Calculations on Dy3NiAlS7 (space group P63) with HSE06 hybrid DFT (remark: 4f levels left out) yield a computed bandgap of 2.9 eV.